Compound, Space group, System, Method, Bulk modulus [GPa], measured
TlGaF6, R-3, on the lattice of InGaF6, PBEsol, 34, -
Sr2MgCl6, C2/m, -, r2SCAN+D3(BJ), 30, -
PPbF7, P-1, -, r2SCAN+rVV10, 42, -
Au2Al3Zn, Pn-3m, -, r2SCAN, 112, -
AgCu7, Fm-3m, -, EAM (force field), 113, -
NbTeSe, P-3m1, -, r2SCAN+D3(BJ), 39, -
V2Au, C2/m, -, r2SCAN, 184, -
Ga4SiC4, P6_3mc, constrained to the Al4SiC4 lattice, PBEsol, 203, -
V3MoAl2C2, P3m1, -, PET-OMat-S (machine-learned potential), 168, -
Au3Ag4In2, C2/m, -, SevenNet-l3i5 (machine-learned potential), 94, -
HfPd2O6, P-31m, -, vdW-DF, 181, -
Mg2LuSbO6, R3, -, BEEF-vdW, 142, -
CaLu3Se4, Cmmm, constrained to the CaLa3Se4 lattice, SevenNet-0 (machine-learned potential), 27, -
C5Cl3BrOS, P2_1/c, -, SevenNet-l3i5+D3(BJ) (machine-learned potential), 6, -
Ca2CrAs3, P-1, -, MACE-MPA-0 (machine-learned potential), 34, -
LaIr2, Fd-3m, -, PBEsol+D3(BJ), 211, -
Ag2SiSeTe2, Cmc2_1, -, PET-OMat-S+D3(BJ) (machine-learned potential), 43, -
Mg2Cd3Se3Te2, R3m, -, PET-MAD-S 1.6+D3(BJ) (machine-learned potential), 45, -
Hf6InBi, Pm-3, constrained to the Ti6InBi lattice, r2SCAN, 222, -
Au4Cu3Zn, I4/mmm, -, PBEsol, 164, -
Fe3Au8, C2/m, -, r2SCAN, 154, -
SrAg2Sn3, P6/mmm, -, PBEsol, 56, -
SnGe, F-43m, -, PBEsol, 52, -
As2Se3, P-3m1, -, MACE-MPA-0+D3(BJ) (machine-learned potential), 50, As2Se3 (amorphous): bulk modulus 14 GPa (adiabatic)
CoAgCu6, P2/m, -, EAM (force field), 123, -
Cu2C2N2TeSe, P3m1, -, SevenNet-l3i5 (machine-learned potential), 37, -
MnFePdNi5, Amm2, -, MACE-MPA-0 (machine-learned potential), 190, -
W2CoPt2Si4, P3m1, -, SevenNet-l3i5 (machine-learned potential), 178, -
TaGe2, Pnma, -, PBEsol, 156, -
Pb2SnHgSe4, P2/m, -, MACE-MPA-0 (machine-learned potential), 46, -
NiAl2S4, C2/m, -, r2SCAN, 87, -
MoRu4Al3, Cmmm, "Cmmm site ordering, fraction of unlike pairs = 42%", PET-MAD-S 1.6 (machine-learned potential), 208, -